Simulation summary

Q: What does PBEsol give for LiAg<sub>2</sub>Cd(110) (Fm-3m) (thickness t = 9.1 Å)?
A: The mean distance to the nearest neighbour is 2.767 Å, the distance between the film's outermost nuclei is 7.547 Å and the shortest distance between two atoms is 2.756 Å.

Task: estimate the PBEsol result for the (111) face of Fe (iron) (Fm-3m) (thickness t = 7.9 Å) (remark: doubtful).
Answer: mean distance to the nearest neighbour 2.335 Å, distance between the film's outermost nuclei 5.772 Å and shortest distance between two atoms 2.335 Å

Q: What does PBE give for B2 FeCo(110) (Pm-3m) (thickness t = 8.0 Å)?
A: The mean distance to the nearest neighbour is 2.418 Å, the distance between the film's outermost nuclei is 6.097 Å and the shortest distance between two atoms is 2.367 Å.

Q: What does PBE give for a (0001) surface slab of Mn<sub>3</sub>Ir (approx. thickness 8 Å, Mg instead of the outermost Mn)?
A: The mean distance to the nearest neighbour is 2.464 Å, the height between the outermost atoms is 7.015 Å and the distance from a replaced site to the nearest atom of the rest of the film is 2.668 Å.

Task: estimate the PBEsol result for a (001) film of CaO (about 14 Å thick, with Mg for the outermost Ca).
Answer: mean distance to the nearest neighbour 2.234 Å, height between the outermost atoms 11.65 Å and distance from a replaced site to the nearest atom of the rest of the film 2.088 Å

Task: estimate the PBE+D3(BJ) result for a sheet of BiSbSeTe2 (R3m) (2 layers).
Answer: mean distance to the nearest neighbour 2.976 Å, height between the outermost atoms 17.19 Å and mean spacing of the layers 9.845 Å

Task: estimate the PBEsol result for TiNbC<sub>2</sub>(11-20) (R-3m) (thickness t = 4.6 Å).
Answer: mean distance to the nearest neighbour 2.130 Å, distance between the film's outermost nuclei 3.098 Å and shortest distance between two atoms 2.068 Å

Q: What does r2SCAN give for the (100) face of HfSiO<sub>4</sub> (hafnium orthosilicate) (P-42<sub>1</sub>m) (thickness t = 9.0 Å)?
A: The mean distance to the nearest neighbour is 1.728 Å, the distance between the film's outermost nuclei is 8.110 Å and the shortest distance between two atoms is 1.599 Å.

Task: estimate the r2SCAN result for the (110) surface of YHg (Pm-3m) (10.4 Å film).
Answer: mean distance to the nearest neighbour 3.172 Å, distance between the film's outermost nuclei 7.829 Å and shortest distance between two atoms 3.164 Å

Q: What does PBEsol give for Ba<sub>2</sub>CaB<sub>2</sub>O<sub>6</sub>(100) (C2/m) (thickness t = 8.4 Å)?
A: The mean distance to the nearest neighbour is 1.705 Å, the distance between the film's outermost nuclei is 8.172 Å and the shortest distance between two atoms is 1.353 Å.

Task: estimate the PBEsol result for Ga<sub>3</sub>PAs<sub>2</sub>(10-10) (P6<sub>3</sub>mc) (thickness t = 6.8 Å).
Answer: mean distance to the nearest neighbour 2.367 Å, distance between the film's outermost nuclei 5.178 Å and shortest distance between two atoms 2.264 Å

Task: estimate the PBE result for the (100) surface of Rh2Co4Ni (Imm2) (3.9 Å film).
Answer: mean distance to the nearest neighbour 2.394 Å, distance between the film's outermost nuclei 2.602 Å and shortest distance between two atoms 2.238 Å